{"formula": "post-reaction complex for the gas-phase ligand metathesis RhCl3 + BBr3 → RhBrCl2 + BBr2Cl", "case": "singlet", "xc": "PW6B95-D3(BJ)//ωB97X-D3(BJ)", "remark": "not checked against measurements; a ground state's spin is unsure", "enthalpy at 298 K relative to the separated reactants [kJ/mol]": -127.4}
{"formula": "Y,Cl-codoped polar orthorhombic ZrO2 (Pca2₁) with Y on 6.25% of cation sites and Cl on 3.12% of anion sites", "case": "stress-free, one quasi-random Zr30Y2O62Cl2 cell", "xc": "r2SCAN+rVV10", "effective coordination number of Cl": 3.1, "mean bond length of Cl [Å]": 2.521}
{"formula": "reaction of HF with Ge(SiH3)(OH)F–SiH3 (model compound for SiGe) that cleaves the Ge–Si linkage in aqueous solution", "case": "3 further explicit waters, etchant at 1 mol/L, associative path", "xc": "LC-ωPBE-D3(BJ)/SMD//B3LYP-D4", "remark": "this method missed its lab check", "Gibbs energy of the reactant complex relative to the separated reactants (25 °C) [kJ/mol]": 21.7, "Gibbs energy of the first intermediate relative to the separated reactants (adduct, 25 °C) [kJ/mol]": 28.6, "Gibbs energy of the second transition state relative to the separated reactants (Ge-Si breaks, 25 °C) [kJ/mol]": 171.7, "Gibbs energy of the second intermediate relative to the separated reactants (with the bond broken and a new group on the center, 25 °C) [kJ/mol]": 161.4, "Gibbs energy of the third transition state relative to the separated reactants (2 H transfers, 25 °C) [kJ/mol]": 165.1, "Gibbs energy of the product complex relative to the separated reactants (25 °C) [kJ/mol]": -8.0}
{"formula": "wurtzite GaN", "sg": "No. 186", "case": "As_N-Be_Ga, charge 0, Cs symmetry, local vibrational mode: the highest of 2, in a phonon gap", "xc": "DFT (r2SCAN)", "share of the mode's kinetic energy (on the defect's Be)": 0.27, "share of the mode's kinetic energy (on an N 1.73 Å from the defect's Be, the highest in share of 3 such)": 0.26, "share of the mode's kinetic energy (on an N 1.73 Å from the defect's Be, the 2nd highest in share of 3 such)": 0.19, "share of the mode's kinetic energy (on an N 1.73 Å from the defect's Be, the 3rd highest in share of 3 such)": 0.02, "angle of the motion from the c axis (for the defect's Be) [degrees]": 79}
{"formula": "MgZn3Se4", "sg": "P-43m", "case": "C on Se's site, an ordered alloy", "xc": "r2SCAN with HSE06 band edges", "zero phonon line (hole capture at charge -2) [eV]": 1.95, "relaxation energy (hole capture at charge -2) [eV]": 0.44, "mean phonon energy (hole capture at charge -2) [meV]": 39, "lower bound on the Huang Rhys factor (hole capture at charge -2)": 11.2, "classical barrier to nonradiative capture (hole capture at charge -2) [eV]": 1.32, "emission width at 300 K (hole capture at charge -2) [eV]": 0.38}
{"formula": "zircon-type ZrSiO4", "case": "F_O-V_O, in the lowest form on its migration path", "xc": "DFT (r2SCAN)", "remark": "a rival form or path lies close; not checked against measurements", "lowest principal value of the elastic dipole (positive if it expands the crystal) (charge +1, Fermi level at the valence band top) [eV]": -8.2, "middle principal value of the elastic dipole (positive if it expands the crystal) (charge +1, Fermi level at the valence band top) [eV]": -3.7, "highest principal value of the elastic dipole (positive if it expands the crystal) (charge +1, Fermi level at the valence band top) [eV]": 0.0}
{"formula": "amorphous oxide of Ga and Zn in the atomic ratio 1:1", "case": "Ga atom (bonded to 4 O at 1.79 to 1.98 Å), defect-free, quenched sample 5", "xc": "LAK on r2SCAN geometries", "remark": "such values missed their lab check; a learned potential made the glass", "quadrupole coupling C_Q of ⁷¹Ga [MHz]": -25.6}
{"formula": "anatase TiO2", "sg": "No. 141", "case": "Bi_Ti center, charge 0, spin 1/2, about D2d symmetry, nucleus: Bi with 6 O at 2.11 to 2.18 Å, part of the defect and with the most spin", "xc": "DD-PBE0 on HSE06 geometries", "remark": "this charge is never the stable one", "net spin on the atom (in its Voronoi cell) [electrons]": 0.212}
{"formula": "a single Pt adatom on W(110) under 1.5% of biaxial tension", "xc": "transition-state theory on RPBE with r2SCAN+rVV10's prefactor", "remark": "not checked against measurements", "rate per path of hopping in the easiest direction (25 °C) [s⁻¹]": 640, "rate per path of hopping in the easiest direction (100 °C) [s⁻¹]": 39000, "rate per path of hopping in the easiest direction (250 °C) [s⁻¹]": 4.2e+06, "rate per path of hopping in the easiest direction (400 °C) [s⁻¹]": 5.6e+07}
{"formula": "shorted MFM stack of RuAl(110)/o-Hf0.5Zr0.5O2(001) (Pca21)/RuAl(110)", "case": "8 cation planes thick, ordered alloy, CsCl-type RuAl strained to fit the film, abrupt single-domain model, polarization counted from cubic fluorite, with 1 O added for each outermost cation at its top interface, polarized away from the top interface", "xc": "HSE06 band edges on the r2SCAN+rVV10 line-up", "remark": "this method missed its lab check; an electrode reconstructed", "electron barrier (interface that the polarization points away from) [eV]": 2.11, "electron barrier (interface that the polarization points toward) [eV]": 2.17, "hole barrier (interface that the polarization points away from) [eV]": 3.67, "hole barrier (interface that the polarization points toward) [eV]": 3.61}
{"formula": "amorphous oxide of In and Zn in the atomic ratio 1:5", "case": "H atom (neighbours Zn at 1.60 Å (which has 2 O), Zn at 1.79 Å (4 O), Zn at 2.22 Å (3 O); nearest O at 2.30 and 2.31 Å) at an O vacancy with one H 2.3 Å away (charge -1; as H on metal; the missing O was bonded to 1 In and 4 Zn; the metals nearest to the vacant site are Zn at 1.5 Å, Zn at 1.7 Å, Zn at 2.0 Å, Zn at 2.4 Å and In at 2.4 Å)", "xc": "DFT (r2SCAN)", "remark": "such values missed their lab check, which had only other elements; a learned potential made the glass; it may ionize in a larger cell; metals trap two of the electrons, and in HSE06 such forms are almost never as stable as charge +1", "quadrupole coupling C_Q of ²H [MHz]": 0.053, "field-gradient asymmetry η": 0.42}
{"formula": "O-vacancy defect in an a-Sn-Zn-O film composition of Sn:Zn = 2:1 (atomic)", "xc": "DFT (r2SCAN)", "remark": "a learned potential made the glass; not checked against measurements; the RPA puts such levels lower in energy; some of its traps are shallow in r2SCAN, and may ionise in a larger cell", "standard deviation over sites of the transition level (+2/0) [eV]": 0.46, "standard deviation over sites of the transition level (+2/0, after any downhill hop at each charge) [eV]": 0.44, "standard deviation over sites of the transition level (+2/0, with both charges kept at one site) [eV]": 0.24}
{"formula": "bare Ru(0001) surface", "case": "surface Ru atom (bonded to 9 Ru, and to C and Hf of the adsorbate; 0.1 Å above the adsorbate-free surface's top heavy atom; one of 2 alike) beside intact adsorbed HfCp2Me2, coverage 0.99 per nm²", "xc": "r2SCAN on r2SCAN+rVV10 geometries", "remark": "partly dissociated, with a bond stretched by over 18%", "Bader charge of Ru (ground state) [e]": -0.14, "Bader charge of Ru (with the core hole, counting its charge) [e]": -0.40, "range of the initial-state Ru 3d5/2 shifts over the like atoms (highest less lowest) [eV]": 0.14}
{"formula": "O vacancy near the interface of nitrided SiO2 on 4H-SiC(11-20)", "case": "5.3 Å into the amorphous SiO2 from interface 1, at a site bonded to 2 Si", "xc": "DFT (r2SCAN)", "remark": "one site in one model; shallow levels aren't counted", "stable charge across the gap of 4H-SiC [e]": 0.00}
{"formula": "gas-phase dissociation Cu(nacnac)(PF3)⁻ → Cu(nacnac) + PF3⁻", "case": "nacnac: N,N'-dimethyl-2,4-pentanediiminato", "xc": "ωB97M-V//ωB97X-D3(BJ)", "remark": "not checked against measurements", "dissociation energy at 0 K [eV]": 1.58}
{"formula": "hafnon (HfSiO4)", "case": "B_Si-La_Hf, charge -1, Cs symmetry, local vibrational mode: the 2nd highest of 2, mostly of atoms other than the defect's B, in a phonon gap", "xc": "HSE06 at r2SCAN's lattice", "remark": "its lab check passed, but had no case like this; may lie within the host's longitudinal optical band", "harmonic wavenumber [cm-1]": 718}
{"formula": "reaction SiH3CH3* → SiH2CH3* + H* on Ni-terminated δ-Ni2Si(100) (axes b < a < c) precovered with 2.9 PF3 per nm²", "case": "1.05 nm² cell", "xc": "rev-vdW-DF2", "remark": "the layer rearranges into a higher form than its reference, and a lower one may exist", "Si-H distance in the transition state (breaking bond) [Å]": 2.17, "magnitude of the transition state's imaginary frequency (rigid slab) [cm-1]": 473, "net Bader charge on the adsorbate in the transition state [e]": 0.14, "zero-point correction to the forward barrier [eV]": -0.04}
{"formula": "oxidation of the Si-Si bond in the SiF3-SiF3 cluster (a model for silicon) by the HO2⁻ anion in aqueous medium", "case": "3 further explicit waters, etchant at 1 mol/L, multistep oxidation", "xc": "PBE0-D3(BJ)/SMD//B3LYP-D4", "remark": "this method missed its lab check; the change with temperature is unreliable", "log10 of the Eyring rate per bond in s⁻¹ (80 °C, 1 mol/L of etchant)": 7.4}
{"formula": "third transition state in the aqueous oxidation of the Si-Ge bond of Si(OH)3-Ge(GeH3)3 (a cluster model of SiGe) by peracetic acid", "case": "3 further explicit waters, etchant at 1 mol/L, multistep oxidation; at this point: Ge-O forms, Si-Ge breaks, O-O breaks and H transfer", "xc": "B3LYP-D4/C-PCM", "Si-Ge distance (bond to the leaving group) [Å]": 2.478, "magnitude of the imaginary frequency [cm-1]": 427}
{"formula": "bare Ir(111)", "case": "band of the antisymmetric Ir-O stretch of O bonded to three Ir (2 modes per cell) at the reacting site after the step MoO2Cl2 → MoOCl2* + O*, 1.0 nm² cell", "xc": "rev-vdW-DF2", "remark": "such values missed their lab check in r2SCAN+rVV10; the product may have lower forms", "harmonic wavenumber (intensity-weighted mean) [cm-1]": 350}
{"formula": "2H-WSe2", "case": "N_Se-N_Se, 2H polytype, at the measured lattice, charge 0, Cs symmetry, local vibrational mode: the 4th highest of 8, shared by the defect's N and N", "xc": "DFT (r2SCAN)", "isotope shift of the harmonic wavenumber (¹⁵N in place of ¹⁴N at both of the defect's N) [cm-1]": -18.1}
{"formula": "interstitial H near the interface of HfO2/SiO2 on Si(001)", "case": "1.3 Å into the amorphous SiO2 from interface 1, the upper (001) face of Si against SiO2, bonded to 1 Si at charge +1, bonded to 1 Si at charge -1, Fermi level at the VBM of Si, against H2 molecules", "xc": "HISS", "remark": "one site in one model; its rebonding leaves an atom further out short of a bond; not converged with the cell's size; not checked against measurements", "formation energy (charge +1) [eV]": 0.79}
{"formula": "amorphous multicomponent oxide with In, Ga and Zn cations in a mole ratio of 1:1:2", "case": "Zn atom (bonded to 4 O; 3.89 Å from the defect) at an O vacancy holding one H (charge -1; as H on metal; the missing O was bonded to 1 Ga and 2 Zn; nearest metals Zn at 1.6 Å, Ga at 1.7 Å, Zn at 2.1 Å, Zn at 3.2 Å and Ga at 3.3 Å)", "xc": "HSE06 on r2SCAN geometries", "remark": "such values missed their lab check; a learned potential made the glass; it may ionize in a larger cell; metals trap two of the electrons, and in HSE06 such forms are almost never as stable as charge +1", "quadrupole coupling C_Q of ⁶⁷Zn [MHz]": 38.5}
{"formula": "Al replacing Hf near the interface of an amorphous HfO2 layer on amorphous Al2O3", "case": "2.2 Å into the amorphous HfO2 from interface 2, at a site bonded to 6 O", "xc": "DFT (r2SCAN)", "remark": "one site in one model; involves a charge at which the stack's own anions bond to each other; not converged with the cell's size; the same calculation in HSE06 missed its lab check", "transition level above valence band of amorphous HfO2 (+1/-1) [eV]": 0.69}